Task: estimate the ωB97M-V//ωB97X-D3(BJ) result for gaseous TaCl3(NMe2) (name: trichloro(dimethylamido)tantalum) (remark: a ground state's spin is unsure; spin-contaminated).
Answer: Ta 5d share of the extra electron's orbital in the relaxed anion 72 %, Ta 6s share of the extra electron's orbital in the relaxed anion 18 %, Cl 3p share of the extra electron's orbital in the relaxed anion 5 % and root-mean-square radius of the extra electron's orbital in the relaxed anion 1.7 Å

Q: What does CCSD(T)//ωB97X-D3(BJ) give for the gas-phase dissociative ionization e⁻ + Hacac → CH3CCHC(O)CH3 + OH⁺ + 2 e⁻ (parent molecule: acetylacetone (enol))?
A: The thermochemical threshold energy at 0 K is 18.01 eV.

Task: estimate the LAK on r2SCAN geometries result for the metal atom (of those within 4 Å) whose 1s level changes most at interstitial H (charge +1) in amorphous indium gallium zinc oxide with an atomic ratio of In:Ga:Zn = 3:1:2 (remark: such values missed their lab check, which had only other elements; a learned potential made the glass; some sites aren't minima in HSE06; some sites include a lasting rearrangement of the glass).
Answer: size of the quadrupole coupling C_Q of ¹¹⁵In (mean over 10 sites where that is In) 224 MHz, size of the quadrupole coupling C_Q of ¹¹⁵In (lowest of 10 sites where that is In) 118 MHz, size of the quadrupole coupling C_Q of ¹¹⁵In (highest of 10 sites where that is In) 325 MHz, scatter (1σ) of the size of the quadrupole coupling C_Q of ¹¹⁵In (over 10 sites where that is In) 70 MHz, size of the quadrupole coupling C_Q of ¹¹⁵In (mean over the 4 sites where it's bonded to 5 O) 232 MHz and size of the quadrupole coupling C_Q of ¹¹⁵In (mean over the 6 sites where it's bonded to 6 O) 218 MHz

Q: What does r2SCAN give for a Ga atom (bonded to 4 O at 1.82 to 1.86 Å) in amorphous indium gallium zinc oxide with an atomic ratio of In:Ga:Zn = 5:1:6 (defect-free, quenched sample 3) (remark: such values missed their lab check; a learned potential made the glass)?
A: The quadrupole coupling C_Q of ⁷¹Ga is 11.8 MHz and the field-gradient asymmetry η is 0.21.

Task: estimate the r2SCAN + T-matrix and Boltzmann transport result for Si on Be's site in wurtzite BeO (space group P63mc) (charge +2, no free-carrier scattering, 1e20 defects/cm³) (remark: this method missed its lab check on dopants that give free carriers; the defect's scattering is probably a little low).
Answer: mean phonon-defect scattering rate (3 THz) 0.41 ns⁻¹, mean phonon-defect scattering rate (4 THz) 1.6 ns⁻¹, mean phonon-defect scattering rate (6 THz) 12 ns⁻¹, mean phonon-defect scattering rate (8 THz) 67 ns⁻¹, mean phonon-defect scattering rate (12 THz) 88 ns⁻¹ and mean phonon-defect scattering rate (16 THz) 170 ns⁻¹

Task: estimate the PBEsol result for tetragonal (P42/nmc) ZrO2 with Sc on 6.25% of the cation sites and compensating vacancies on 1.56% of the O sites (clamped to the polar phase's (111) plane at -2% biaxial strain, in its own lowest orientation, one quasi-random Zr30Sc2O63 cell) (remark: the same calculation in r2SCAN+rVV10 missed its lab check).
Answer: mean static permittivity (at fixed strain) 52.5, static permittivity normal to the film (at fixed strain, with its fourfold axis at about 55° to the film's normal) 74.7, lowest principal static permittivity (at fixed strain) 20.8, middle principal static permittivity (at fixed strain) 38.8 and highest principal static permittivity (at fixed strain) 97.9

Q: What does HSE06 on r2SCAN geometries give for an O atom (bonded to 1 In and 2 Ga at 1.87 to 2.05 Å) in amorphous indium gallium zinc oxide with an atomic ratio of In:Ga:Zn = 4:1:1 (defect-free, quenched sample 3) (remark: such values missed their lab check; a learned potential made the glass)?
A: The quadrupole coupling C_Q of ¹⁷O is 4.96 MHz.

Task: estimate the PBEsol on rescaled r2SCAN geometries result for an unsupported (110) film with a thickness of 0.47 nm, made of Ta (space group Im3̄m, No. 229) (2 atomic layers, 300 K, current along [001]) (remark: not checked against measurements).
Answer: ballistic conductance per width 13.6 G₀/nm, ballistic conductance per cross-sectional area 2.27 ×10¹⁵ S/m², ratio to the bulk's ballistic conductance per area 1.23 and ratio to the bulk's conductivity (at the same constant relaxation time) 1.20